DFT results

crystal & system & theory & remark & result \\
\hline
α-cristobalite SiO$_2$(101) with 4.9 single Si-OH groups per nm² & reaction O-Mg(C5H5)* + H2O → O-Mg(OH)* + CpH (co-reactant's ligand exchange; following O-H* + MgCp2 → O-Mg(C5H5)* + CpH; the grafted Mg is bonded to one O and one OH of the surface), periodic surface cell, 1.63 nm² & r2SCAN+rVV10 & - & TS distance between the H and C atoms that become bonded 1.34 angstrom; TS distance between the Mg and O atoms that become bonded 1.97 angstrom; R(O-H) in the transition-state geometry, bond broken 1.33 angstrom; TS bond length r(Mg–C), shortest of 5 bonds broken in the reaction 2.43 angstrom; TS bond length r(Mg–C), longest of 5 bonds broken in the reaction 3.00 angstrom; lower bound on the imaginary vibrational wavenumber of the transition state 838 1/cm \\
amorphous indium zinc oxide (1:2 In:Zn) with one O replaced by F & at an O site originally bonded to Zn at 1.95 Å, In at 2.15 Å, In at 2.23 Å, Zn at 2.46 Å, In at 2.48 Å & r2SCAN & a learned potential made the glass; not checked against measurements; one site in one model; in a larger cell the conduction band may take its electrons & E$_{CBM}$ - E(+/-) -1.55 eV \\
ordinary Hf–O bond in the vicinity of the interface of amorphous HfO$_2$ on amorphous InGa$_3$Zn$_2$O$_8$ & 3.0 Å into the amorphous HfO2 from interface 1, total charge 0, reaction: among the atoms of Hf-O + HF, a step that breaks O-Hf, O-H, O-Hf, O-Hf, Hf-O, Hf-O and Hf-F and forms Zn-O, O-Hf, O-Hf, O-Hf, O-Hf, O-Hf, O-H, Hf-F, Hf-O, Hf-F and Hf-O & HISS & one path at one site in one model; may include a change elsewhere in the stack; not checked against measurements & energy of the initial state with respect to the neutral site plus free HF -0.73 eV; energy change from the isolated neutral site and gaseous HF to the final state -0.68 eV \\
Cl at the Cu/TaN coincidence phase boundary, (111) plane of Cu against the Ta-terminated (0001) plane of WC-type TaN & one solute per 0.66 nm² of interface, lattice-matched at 4:3 surface cells with a 30° twist, mismatch strain of -0.6% and -0.6% taken up by TaN & RPBE & the same calculation in r2SCAN missed its lab check; an idealized interface, with no sites tried inside the TaN; the conductor would break within itself first & Rice-Wang strengthening energy per solute atom (positive = strengthening, negative = embrittling), solute remaining on the TaN surface -4.53 eV \\